Relaxed structures from a DFT study of these cases, among others:
- a bilayer of HfSSe (S-Hf-Se from the bottom) on HfS2 in AbC AcB stacking; sites lettered from the bottom, anions in capitals, strained to a common lattice
- a bilayer of HfSSe (S-Hf-Se from the bottom) on HfS2 in AbC BaC stacking; sites lettered from the bottom, anions in capitals, strained to a common lattice
- a bilayer of HfSSe (S-Hf-Se from the bottom) on HfS2 midway between AbC AcB and AbC BaC stacking; sites lettered from the bottom, anions in capitals, strained to a common lattice
- a bilayer of HfSSe (S-Hf-Se from the bottom) on HfS2 in AbC CbA stacking; sites lettered from the bottom, anions in capitals, strained to a common lattice
- a bilayer of HfSSe (S-Hf-Se from the bottom) on HfS2 sliding from AbC AcB to AbC BaC stacking; sites lettered from the bottom, anions in capitals, strained to a common lattice
- a bilayer of HfSSe (S-Hf-Se from the bottom) on HfS2 with its upper layer shifted 1/6 of the cell's long diagonal from AbC CbA stacking; sites lettered from the bottom, anions in capitals, strained to a common lattice
- a bilayer of HfSSe (S-Hf-Se from the bottom) on HfS2 with its upper layer shifted 5/12 of the cell's long diagonal from AbC CbA stacking; sites lettered from the bottom, anions in capitals, strained to a common lattice
- a bilayer of HfSSe (S-Hf-Se from the bottom) on HfS2 with its upper layer shifted 7/12 of the cell's long diagonal from AbC CbA stacking; sites lettered from the bottom, anions in capitals, strained to a common lattice

They can include metastable forms, forms that only their symmetry keeps from distorting, and reference structures, such as a clean host or a free molecule. Many lattices were held, and may come from another functional.

A free-standing sheet (2 Hf, 3 S and 1 Se atoms), relaxed in r2SCAN+rVV10:
6
Lattice="3.1662 -1.828 0 3.1662 1.828 0 0 0 24" pbc="T T F"
S 0 0 7.269
Hf 2.111 0 8.694
S 4.222 0 10.118
S 4.222 0 13.711
Hf 2.111 0 15.111
Se 0 0 16.731

A free-standing sheet (2 Hf, 3 S and 1 Se atoms), relaxed in r2SCAN+rVV10 with the layers' lateral shift held:
6
Lattice="3.1662 -1.828 0 3.1662 1.828 0 0 0 24" pbc="T T F"
S 0.001 0 7.379
Hf 2.113 0 8.804
S 4.219 0 10.229
S 5.28 0 13.601
Hf 3.164 0 15.001
Se 1.054 0 16.621

A free-standing sheet (2 Hf, 3 S and 1 Se atoms), relaxed in r2SCAN+rVV10:
6
Lattice="3.1662 -1.828 0 3.1662 1.828 0 0 0 24" pbc="T T F"
S 0 0 7.517
Hf 2.111 0 8.943
S 4.222 0 10.367
S 0 0 13.462
Hf 4.222 0 14.863
Se 2.111 0 16.483

A free-standing sheet (2 Hf, 3 S and 1 Se atoms), relaxed in r2SCAN+rVV10 with the layers' lateral shift held:
6
Lattice="3.1662 -1.828 0 3.1662 1.828 0 0 0 24" pbc="T T F"
S 6.332 0 7.496
Hf 2.11 0 8.921
S 4.223 0 10.346
S 0.526 0 13.484
Hf 4.75 0 14.885
Se 2.639 0 16.504

A free-standing sheet (2 Hf, 3 S and 1 Se atoms), relaxed in r2SCAN+rVV10 with the layers' lateral shift held:
6
Lattice="3.1662 -1.828 0 3.1662 1.828 0 0 0 24" pbc="T T F"
S 0 0 7.478
Hf 2.111 0 8.903
S 4.221 0 10.328
S 1.055 0 13.502
Hf 5.278 0 14.902
Se 3.166 0 16.522

A free-standing sheet (2 Hf, 3 S and 1 Se atoms), relaxed in r2SCAN+rVV10 with the layers' lateral shift held:
6
Lattice="3.1662 -1.828 0 3.1662 1.828 0 0 0 24" pbc="T T F"
S 0 0 7.498
Hf 2.112 0 8.923
S 4.22 0 10.347
S 1.584 0 13.482
Hf 5.805 0 14.883
Se 3.693 0 16.503

A free-standing sheet (2 Hf, 3 S and 1 Se atoms), relaxed in r2SCAN+rVV10:
6
Lattice="3.1662 -1.828 0 3.1662 1.828 0 0 0 24" pbc="T T F"
S 0 0 7.519
Hf 2.111 0 8.944
S 4.222 0 10.369
S 2.111 0 13.46
Hf 0 0 14.861
Se 4.222 0 16.481

A free-standing sheet (2 Hf, 3 S and 1 Se atoms), relaxed in r2SCAN+rVV10 with the layers' lateral shift held:
6
Lattice="3.1662 -1.828 0 3.1662 1.828 0 0 0 24" pbc="T T F"
S -0.001 0 7.38
Hf 2.108 0 8.805
S 4.225 0 10.23
S 3.163 0 13.6
Hf 1.057 0 15
Se 5.278 0 16.62

A free-standing sheet (2 Hf, 3 S and 1 Se atoms), relaxed in rev-vdW-DF2:
6
Lattice="3.1567 -1.8225 0 3.1567 1.8225 0 0 0 24" pbc="T T F"
S 0 0 7.285
Hf 2.104 0 8.726
S 4.209 0 10.167
S 4.209 0 13.657
Hf 2.104 0 15.07
Se 0 0 16.716

A free-standing sheet (2 Hf, 3 S and 1 Se atoms), relaxed in rev-vdW-DF2 with the layers' lateral shift held:
6
Lattice="3.1567 -1.8225 0 3.1567 1.8225 0 0 0 24" pbc="T T F"
S 0 0 7.384
Hf 2.107 0 8.825
S 4.206 0 10.267
S 5.264 0 13.557
Hf 3.154 0 14.971
Se 1.052 0 16.616

A free-standing sheet (2 Hf, 3 S and 1 Se atoms), relaxed in rev-vdW-DF2:
6
Lattice="3.1567 -1.8225 0 3.1567 1.8225 0 0 0 24" pbc="T T F"
S 0 0 7.517
Hf 2.104 0 8.959
S 4.209 0 10.401
S 0 0 13.423
Hf 4.209 0 14.838
Se 2.104 0 16.483

A free-standing sheet (2 Hf, 3 S and 1 Se atoms), relaxed in rev-vdW-DF2 with the layers' lateral shift held:
6
Lattice="3.1567 -1.8225 0 3.1567 1.8225 0 0 0 24" pbc="T T F"
S 6.313 0 7.494
Hf 2.104 0 8.935
S 4.21 0 10.377
S 0.525 0 13.447
Hf 4.736 0 14.861
Se 2.631 0 16.506

A free-standing sheet (2 Hf, 3 S and 1 Se atoms), relaxed in rev-vdW-DF2 with the layers' lateral shift held:
6
Lattice="3.1567 -1.8225 0 3.1567 1.8225 0 0 0 24" pbc="T T F"
S 0 0 7.476
Hf 2.105 0 8.918
S 4.208 0 10.36
S 1.052 0 13.464
Hf 5.262 0 14.879
Se 3.156 0 16.524

A free-standing sheet (2 Hf, 3 S and 1 Se atoms), relaxed in rev-vdW-DF2 with the layers' lateral shift held:
6
Lattice="3.1567 -1.8225 0 3.1567 1.8225 0 0 0 24" pbc="T T F"
S 0 0 7.495
Hf 2.106 0 8.937
S 4.207 0 10.379
S 1.579 0 13.445
Hf 5.787 0 14.86
Se 3.682 0 16.505

A free-standing sheet (2 Hf, 3 S and 1 Se atoms), relaxed in rev-vdW-DF2:
6
Lattice="3.1567 -1.8225 0 3.1567 1.8225 0 0 0 24" pbc="T T F"
S 0 0 7.52
Hf 2.104 0 8.961
S 4.209 0 10.403
S 2.104 0 13.42
Hf 0 0 14.835
Se 4.209 0 16.481

A free-standing sheet (2 Hf, 3 S and 1 Se atoms), relaxed in rev-vdW-DF2 with the layers' lateral shift held:
6
Lattice="3.1567 -1.8225 0 3.1567 1.8225 0 0 0 24" pbc="T T F"
S 0 0 7.385
Hf 2.101 0 8.826
S 4.212 0 10.268
S 3.154 0 13.556
Hf 1.054 0 14.97
Se 5.262 0 16.615

A free-standing sheet (2 Hf, 3 S and 1 Se atoms), relaxed in optB86b-vdW:
6
Lattice="3.1524 -1.82 0 3.1524 1.82 0 0 0 24" pbc="T T F"
S 0 0 7.279
Hf 2.102 0 8.723
S 4.203 0 10.166
S 4.203 0 13.658
Hf 2.102 0 15.074
Se 0 0 16.721

A free-standing sheet (2 Hf, 3 S and 1 Se atoms), relaxed in optB86b-vdW with the layers' lateral shift held:
6
Lattice="3.1524 -1.82 0 3.1524 1.82 0 0 0 24" pbc="T T F"
S 0 0 7.378
Hf 2.104 0 8.821
S 4.2 0 10.265
S 5.257 0 13.559
Hf 3.15 0 14.976
Se 1.05 0 16.622

A free-standing sheet (2 Hf, 3 S and 1 Se atoms), relaxed in optB86b-vdW:
6
Lattice="3.1524 -1.82 0 3.1524 1.82 0 0 0 24" pbc="T T F"
S 0 0 7.51
Hf 2.102 0 8.953
S 4.203 0 10.397
S 0 0 13.427
Hf 4.203 0 14.844
Se 2.102 0 16.491

A free-standing sheet (2 Hf, 3 S and 1 Se atoms), relaxed in optB86b-vdW with the layers' lateral shift held:
6
Lattice="3.1524 -1.82 0 3.1524 1.82 0 0 0 24" pbc="T T F"
S 6.304 0 7.487
Hf 2.101 0 8.93
S 4.204 0 10.374
S 0.524 0 13.45
Hf 4.73 0 14.867
Se 2.627 0 16.513

A free-standing sheet (2 Hf, 3 S and 1 Se atoms), relaxed in optB86b-vdW with the layers' lateral shift held:
6
Lattice="3.1524 -1.82 0 3.1524 1.82 0 0 0 24" pbc="T T F"
S 0 0 7.469
Hf 2.102 0 8.912
S 4.203 0 10.356
S 1.051 0 13.468
Hf 5.255 0 14.885
Se 3.152 0 16.532

A free-standing sheet (2 Hf, 3 S and 1 Se atoms), relaxed in optB86b-vdW with the layers' lateral shift held:
6
Lattice="3.1524 -1.82 0 3.1524 1.82 0 0 0 24" pbc="T T F"
S 0 0 7.488
Hf 2.103 0 8.932
S 4.202 0 10.376
S 1.577 0 13.448
Hf 5.78 0 14.865
Se 3.677 0 16.512

A free-standing sheet (2 Hf, 3 S and 1 Se atoms), relaxed in optB86b-vdW:
6
Lattice="3.1524 -1.82 0 3.1524 1.82 0 0 0 24" pbc="T T F"
S 0 0 7.513
Hf 2.102 0 8.956
S 4.203 0 10.4
S 2.102 0 13.424
Hf 0 0 14.841
Se 4.203 0 16.488

A free-standing sheet (2 Hf, 3 S and 1 Se atoms), relaxed in optB86b-vdW with the layers' lateral shift held:
6
Lattice="3.1524 -1.82 0 3.1524 1.82 0 0 0 24" pbc="T T F"
S 0 0 7.379
Hf 2.098 0 8.822
S 4.207 0 10.266
S 3.149 0 13.558
Hf 1.053 0 14.975
Se 5.255 0 16.622

A free-standing sheet (2 Hf, 3 S and 1 Se atoms), relaxed in LDA:
6
Lattice="3.1096 -1.7953 0 3.1096 1.7953 0 0 0 24" pbc="T T F"
S 0 0 7.37
Hf 2.073 0 8.8
S 4.146 0 10.231
S 4.146 0 13.598
Hf 2.073 0 15.001
Se 0 0 16.631

A free-standing sheet (2 Hf, 3 S and 1 Se atoms), relaxed in LDA with the layers' lateral shift held:
6
Lattice="3.1096 -1.7953 0 3.1096 1.7953 0 0 0 24" pbc="T T F"
S 0 0 7.468
Hf 2.075 0 8.898
S 4.144 0 10.33
S 5.185 0 13.499
Hf 3.107 0 14.903
Se 1.037 0 16.532

A free-standing sheet (2 Hf, 3 S and 1 Se atoms), relaxed in LDA:
6
Lattice="3.1096 -1.7953 0 3.1096 1.7953 0 0 0 24" pbc="T T F"
S 0 0 7.602
Hf 2.073 0 9.033
S 4.146 0 10.466
S 0 0 13.364
Hf 4.146 0 14.768
Se 2.073 0 16.398

A free-standing sheet (2 Hf, 3 S and 1 Se atoms), relaxed in LDA with the layers' lateral shift held:
6
Lattice="3.1096 -1.7953 0 3.1096 1.7953 0 0 0 24" pbc="T T F"
S -0.001 0 7.579
Hf 2.073 0 9.009
S 4.146 0 10.443
S 0.517 0 13.387
Hf 4.666 0 14.792
Se 2.591 0 16.421

A free-standing sheet (2 Hf, 3 S and 1 Se atoms), relaxed in LDA with the layers' lateral shift held:
6
Lattice="3.1096 -1.7953 0 3.1096 1.7953 0 0 0 24" pbc="T T F"
S 6.219 0 7.562
Hf 2.074 0 8.992
S 4.145 0 10.426
S 1.036 0 13.404
Hf 5.184 0 14.808
Se 3.108 0 16.438

A free-standing sheet (2 Hf, 3 S and 1 Se atoms), relaxed in LDA with the layers' lateral shift held:
6
Lattice="3.1096 -1.7953 0 3.1096 1.7953 0 0 0 24" pbc="T T F"
S 0 0 7.582
Hf 2.075 0 9.012
S 4.145 0 10.446
S 1.555 0 13.384
Hf 5.702 0 14.788
Se 3.627 0 16.418

A free-standing sheet (2 Hf, 3 S and 1 Se atoms), relaxed in LDA:
6
Lattice="3.1096 -1.7953 0 3.1096 1.7953 0 0 0 24" pbc="T T F"
S 0 0 7.605
Hf 2.073 0 9.035
S 4.146 0 10.468
S 2.073 0 13.361
Hf 0 0 14.766
Se 4.146 0 16.396

A free-standing sheet (2 Hf, 3 S and 1 Se atoms), relaxed in LDA with the layers' lateral shift held:
6
Lattice="3.1096 -1.7953 0 3.1096 1.7953 0 0 0 24" pbc="T T F"
S 0.001 0 7.47
Hf 2.07 0 8.9
S 4.148 0 10.332
S 3.108 0 13.498
Hf 1.038 0 14.901
Se 5.183 0 16.531

A free-standing sheet (2 Hf, 3 S and 1 Se atoms), relaxed in r2SCAN+rVV10 with the layers' lateral shift held:
6
Lattice="3.1662 -1.828 0 3.1662 1.828 0 0 0 24" pbc="T T F"
S 3.166 1.826 7.437
Hf 2.111 -0.001 8.862
S 4.221 0.003 10.287
S 1.055 0.454 13.543
Hf 5.278 0.458 14.943
Se 3.166 0.459 16.563
